Simulation summary

crystal & case & functional & remark & result \\
\hline
MoO2Br2* → MoOBr2* + O* on Mo(110) precovered with 10.7 NH/nm² & supercell area of 1.12 nm² & optB88-vdW//rev-vdW-DF2 & the same calculation in rev-vdW-DF2 missed its lab check on clean surfaces' barriers; the layer rearranges into a higher form than its reference, and a lower one may exist; no saddle, and the path may rise further & top of the proposed energy profile, referenced to the adsorbed reactant 0.61 eV; energy of the highest point on the proposed path relative to the gas-phase reactant -2.27 eV \\
dissociation step Zn(C2H5)(a) → Zn(a) + C2H5(a) on iridium (111) & - & optB88-vdW//rev-vdW-DF2 & the same calculation in rev-vdW-DF2 missed its lab check; no saddle, as the path falls straight to the products & top of the proposed energy profile, referenced to the adsorbed reactant 0.21 eV \\
bond scission of adsorbed SiIOH that gives OH* and SiI* on Si-terminated MoSi2(112) with the tetragonal crystal structure & - & optB88-vdW//rev-vdW-DF2 & the same calculation in rev-vdW-DF2 missed its lab check; no saddle, as the path falls straight to the products; further bonds break past the saddle & top of the proposed energy profile, referenced to the adsorbed reactant 0.20 eV \\
elementary step Ru(cyclo[C(CHCH3)CHCHCHCHCH])(CHD)* → Ru(CHD)* + cyclo[C(CHCH3)CHCHCHCHCH]* over Ru(10-11) & chd: 1,3-cyclohexadiene & optB88-vdW//rev-vdW-DF2 & the same calculation in rev-vdW-DF2 missed its lab check; no saddle, and the path may rise further & top of the proposed energy profile, referenced to the adsorbed reactant 0.39 eV \\
the reaction Al(C2H5)2(CH3O)* → Al(C2H5)(CH3O)* + C2H5* on Al-terminated Al3Ta(110) & - & RPBE//rev-vdW-DF2 & an earlier saddle may be higher; no saddle, and the path may rise further; the top lies below the separated reactants or products & top of the proposed energy profile, referenced to the adsorbed reactant -0.10 eV; energy of the highest point on the proposed path relative to the gas-phase reactant -0.94 eV \\
reaction Al(Me-amd)(CH3)* → Al(Me-amd)* + CH3* on Rh(111) & Me-amd: N,N'-dimethylacetamidinate & rev-vdW-DF2 & this method missed its lab check; no saddle, as the path falls straight to the products & top of the proposed energy profile, referenced to the adsorbed reactant 0.70 eV \\